DFT results

PET-OMat-S (machine-learned potential) run on La4GaSnGe4 (P4/m, #83) finished: elastic constant C44 = 42.04 GPa, ν_VRH = 0.308, longitudinal sound velocity vl (polycrystalline) = 3.702 km s⁻¹, vt (polycrystal) = 1.950 km s⁻¹, elastic Debye temperature θD = 218.9 K
GGA-PBEsol run on TaFe4Zn (F-43m, #216) finished: elastic constant C44 = 115.1 GPa, largest local spin magnetic moment μ_spin = 1.562 μ_B, ν_VRH = 0.294, longitudinal sound velocity vl (polycrystalline) = 5.776 km s⁻¹, vt (polycrystal) = 3.118 km s⁻¹, elastic Debye temperature θD = 451.6 K
GGA-PBEsol run on Ti6Sc2N (P-3m1) finished: elastic constant C44 = 56.52 GPa, ν_VRH = 0.297, longitudinal sound velocity vl (polycrystalline) = 6.210 km s⁻¹, vt (polycrystal) = 3.334 km s⁻¹, elastic Debye temperature θD = 434.1 K
MACE-MPA-0 (machine-learned potential) run on Ba2Cu3 (R-3m, #166) finished: elastic constant C44 = 17.35 GPa, ν_VRH = 0.285, longitudinal sound velocity vl (polycrystalline) = 2.894 km s⁻¹, vt (polycrystal) = 1.587 km s⁻¹, elastic Debye temperature θD = 170.3 K
PET-OMat-S (machine-learned potential) run on Al5MoRh4 (P4/mmm, #123) finished: elastic constant C44 = 108.8 GPa, ν_VRH = 0.302, longitudinal sound velocity vl (polycrystalline) = 6.186 km s⁻¹, vt (polycrystal) = 3.293 km s⁻¹, elastic Debye temperature θD = 455.9 K
r2SCAN+rVV10 run on Ti2MnFeIr2Al2 (P-4m2, #115) (remark: doubtful) finished: elastic constant C44 = 137.5 GPa, orbital part of the moment on the most strongly magnetic element = 0.055 μ_B, ν_VRH = 0.312, longitudinal sound velocity vl (polycrystalline) = 5.233 km s⁻¹, vt (polycrystal) = 2.736 km s⁻¹, elastic Debye temperature θD = 379.8 K
PET-OMat-S (machine-learned potential) run on Zn2SbTi3O8 (R-3m, #166), in the Zn2SbNi3O8 lattice finished: elastic constant C44 = 27.34 GPa, ν_VRH = 0.429, longitudinal sound velocity vl (polycrystalline) = 6.438 km s⁻¹, vt (polycrystal) = 2.264 km s⁻¹, elastic Debye temperature θD = 343.3 K
GGA-PBEsol run on CsCuF3 (P4/mbm, #127) (remark: doubtful) finished: elastic constant C44 = 24.23 GPa, ν_VRH = 0.258, longitudinal sound velocity vl (polycrystalline) = 3.334 km s⁻¹, vt (polycrystal) = 1.903 km s⁻¹, elastic Debye temperature θD = 248.6 K
SevenNet-l3i5 (machine-learned potential) run on Au2InSb (P4/mmm, #123) finished: elastic constant C44 = 5.12 GPa, ν_VRH = 0.434, longitudinal sound velocity vl (polycrystalline) = 2.830 km s⁻¹, vt (polycrystal) = 0.966 km s⁻¹, elastic Debye temperature θD = 113.3 K
GGA-PBEsol run on InGa2 (I4/mmm, #139), in the InSn2 lattice finished: elastic constant C44 = -3.92 GPa
SevenNet-l3i5 (machine-learned potential) run on Mg2YAsO6 (R3, #146) finished: elastic constant C44 = 76.23 GPa, ν_VRH = 0.288, longitudinal sound velocity vl (polycrystalline) = 7.432 km s⁻¹, vt (polycrystal) = 4.057 km s⁻¹, elastic Debye temperature θD = 600.2 K
HSE run on TaAlGe (I4mm, #107) finished: elastic constant C44 = 137.3 GPa
PET-OMat-S (machine-learned potential) run on SrCoInO6 (P-31c) finished: elastic constant C44 = 34.46 GPa, ν_VRH = 0.320, longitudinal sound velocity vl (polycrystalline) = 5.005 km s⁻¹, vt (polycrystal) = 2.575 km s⁻¹, elastic Debye temperature θD = 352.4 K
GGA-PBEsol run on RbCrTeO6 (P312, #149) finished: elastic constant C44 = 12.75 GPa, largest local spin magnetic moment μ_spin = 0.983 μ_B, E_MCA (positive: easy axis, negative: easy plane) = -0.012 meV atom⁻¹, MCA energy density (+ easy axis, − easy plane) = -0.124 MJ/m³, orbital part of the moment on the most strongly magnetic element = -0.004 μ_B, ν_VRH = 0.314
SevenNet-l3i5 (machine-learned potential) run on Ta2V2NbCr7Mo4 (I-42m, #121) finished: elastic constant C44 = 41.43 GPa, ν_VRH = 0.415, longitudinal sound velocity vl (polycrystalline) = 5.561 km s⁻¹, vt (polycrystal) = 2.124 km s⁻¹, elastic Debye temperature θD = 295.5 K
SevenNet-l3i5 (machine-learned potential) run on MgLaNi2Ga2 (P-3m1, #164) finished: elastic constant C44 = 31.64 GPa, ν_VRH = 0.337, longitudinal sound velocity vl (polycrystalline) = 4.468 km s⁻¹, vt (polycrystal) = 2.215 km s⁻¹, elastic Debye temperature θD = 281.0 K
MACE-MPA-0 (machine-learned potential) run on Sn4GePb3 (P3m1, #156) finished: elastic constant C44 = 9.95 GPa, ν_VRH = 0.360, longitudinal sound velocity vl (polycrystalline) = 2.653 km s⁻¹, vt (polycrystal) = 1.242 km s⁻¹, elastic Debye temperature θD = 125.7 K
SevenNet-l3i5 (machine-learned potential) run on KBiF6 (R-3, #148) finished: elastic constant C44 = 4.86 GPa, ν_VRH = 0.321, longitudinal sound velocity vl (polycrystalline) = 2.202 km s⁻¹, vt (polycrystal) = 1.132 km s⁻¹, elastic Debye temperature θD = 145.6 K
PET-MAD-S 1.6 (machine-learned potential) run on W4Mo3 (I4/mmm) finished: elastic constant C44 = 107.9 GPa, ν_VRH = 0.281, longitudinal sound velocity vl (polycrystalline) = 4.875 km s⁻¹, vt (polycrystal) = 2.690 km s⁻¹, elastic Debye temperature θD = 354.9 K
SevenNet-0 (machine-learned potential) run on RbNaMoF6 (P312, #149) finished: elastic constant C44 = 7.45 GPa, ν_VRH = 0.339, longitudinal sound velocity vl (polycrystalline) = 3.033 km s⁻¹, vt (polycrystal) = 1.497 km s⁻¹, elastic Debye temperature θD = 185.3 K
PET-OMat-S+D3(BJ) (machine-learned potential) run on CsAgC2 (P42/mmc, #131) finished: elastic constant C44 = 0.49 GPa, ν_VRH = 0.306
r²SCAN run on MoRu2Zn (Fm-3m) finished: elastic constant C44 = 121.6 GPa, ν_VRH = 0.322, longitudinal sound velocity vl (polycrystalline) = 6.142 km s⁻¹, vt (polycrystal) = 3.151 km s⁻¹, elastic Debye temperature θD = 436.0 K
PET-OMat-S (machine-learned potential) run on CoPt3Ni12 (P4/mmm) finished: elastic constant C44 = 120.3 GPa, ν_VRH = 0.308, longitudinal sound velocity vl (polycrystalline) = 5.218 km s⁻¹, vt (polycrystal) = 2.747 km s⁻¹, elastic Debye temperature θD = 401.8 K
MACE-MPA-0 (machine-learned potential) run on HfAlGa2 (P4/mmm, #123) finished: elastic constant C44 = 57.57 GPa, ν_VRH = 0.314, longitudinal sound velocity vl (polycrystalline) = 4.522 km s⁻¹, vt (polycrystal) = 2.357 km s⁻¹, elastic Debye temperature θD = 305.8 K